Simulation summary

r²SCAN gives MnBiS2Cl (space group Pnma) (remark: not the ground state) a highest spin moment of any atom of 4.513 μ_B.
r²SCAN+D3(BJ) gives alpha-Cu3V2O8 (space group P-1) a highest spin moment of any atom of 0.687 μ_B.
HSE gives the MnP-type vanadium monosulfide (0 1 0) surface (4.7 Å film) (remark: doubtful) a highest spin moment of any atom of 2.119 μ_B.
r²SCAN gives CFTS (Cu$_{2}$FeSnS$_{4}$) (space group I-42m, tetragonal) (remark: not the ground state) a highest spin moment of any atom of 3.316 μ_B.